r2SCAN predicts that AlGaPd$_{2}$Cd$_{4}$ (P-6m2) (-1.2% biaxial strain parallel to (0001)) has a cell volume per atom of 18.2 Å^3/atom. PET-OMat-S (machine-learned potential) gives Cd$_{3}$SnSe$_{4}$ (P2/c) a B$_{0}$ of 55 GPa. WC gives W$_{2}$NbTa$_{3}$C$_{3}$ (P3m1) a density of electronic states g(E) within roughly 0.2 eV on either side of the Fermi level of 0.356 states/eV per atom. HSE06 predicts that Nb$_{3}$HfO$_{8}$ (R-3m) (-1% biaxial strain parallel to (0001)) has a density of electronic states g(E) within roughly 0.4 eV on either side of the Fermi level of 0.663 states/eV per atom. rVV10 predicts that YRuZn4 (F-43m) has a density of electronic states g(E) within roughly 0.2 eV on either side of the Fermi level of 0.643 states/eV per atom, a G$_{Hill}$ of 55.57 GPa, an E$_{VRH}$ of 142.5 GPa, an elastic constant C$_{11}$ of 181.5 GPa, an elastic constant C$_{12}$ of 72.63 GPa and an elastic constant C$_{44}$ of 56.33 GPa. PBEsol+SOC predicts that CoCdOS (P4/nmm) has a magnetic moment of 0.55 Bohr magnetons per atom. vdW-DF predicts that CdAuKS$_{2}$ (P2/c) has a reciprocal of the direction-averaged inverse hole effective mass of 0.967 mₑ. PBEsol predicts that NiPdNa$_{2}$H$_{6}$ (P-3m1) has a cell volume per atom of 10.5 Å^3/atom. PBEsol gives Y4Pd2ZnGa (R-3m) a theoretical E$_{gap}$ of 0.00 eV. When CrKS2O8 (trigonal) is measured, the formation enthalpy is -2352 kJ/mol. OFR2 gives CrKS$_{2}$O$_{8}$ (P-3) a formation energy per atom of -1.68 eV per atom. PET-MAD-S 1.6 (machine-learned potential) gives AuTa$_{4}$C$_{2}$As (P-6m2) a B$_{0}$ of 204 GPa. r2SCAN predicts that NbMgSr$_{2}$O$_{6}$ (C2/m) (+3% biaxial strain parallel to (001)) has a theoretical E$_{gap}$ of 0.00 eV. mBEEF predicts that Sc2Se3 (Pnma) (remark: doubtful: it includes the strain energy of another functional's geometry) has a formation energy per atom of -1.70 eV per atom. PBEsol gives GaAl$_{2}$InP$_{3}$Sb (Pm) a cell volume per atom of 23.6 Å^3/atom. rSCAN gives Ir2RhTe8 (P-1) (remark: doubtful: it includes the strain energy of another functional's geometry) a formation energy per atom of -0.32 eV per atom. MS0 predicts that HfSrS$_{3}$ (I4/mcm) has a formation energy per atom of -1.91 eV per atom. B3LYP gives PtLaSbO$_{6}$ (P312) (-0.8% biaxial strain parallel to (10-10)) a theoretical E$_{gap}$ of 4.50 eV. SCAN+rVV10 gives MnSrSO$_{6}$ (P312) a formation energy per atom of -2.09 eV per atom. PET-OMat-S (machine-learned potential) predicts that CoPtSi4 (P4/mmm) has a B$_{0}$ of 151 GPa. MACE-MPA-0 (machine-learned potential) predicts that RuTi$_{2}$ (P-3m1) has a G$_{Hill}$ of 56.45 GPa, an E$_{VRH}$ of 152.7 GPa, an elastic constant C$_{11}$ of 246.0 GPa, an elastic constant C$_{12}$ of 134.6 GPa, an elastic constant C$_{13}$ of 147.5 GPa and an elastic constant C$_{33}$ of 207.6 GPa. HSE06 predicts that Cr$_{2}$Ti$_{2}$C$_{3}$ (R-3m) (cell parameters taken from Ti$_{2}$Mo$_{2}$C$_{3}$) (remark: doubtful: the cells may be in different spin or electronic states, so their differences needn't come from the stated change) has a magnetic moment of 0.69 Bohr magnetons per atom. PBEsol predicts that Os$_{3}$Ge (Pm-3m) (cell parameters taken from Fe$_{3}$Ge) has a theoretical E$_{gap}$ of 0.00 eV. PET-OMAD-S (machine-learned potential) predicts that ZnBa$_{2}$AsSb (Cmc2$_{1}$) has a cell volume per atom of 33.3 Å^3/atom. HSE06 gives Pb3CdBi (P21/m) a Debye temperature from elastic wave velocities of 92.55 K.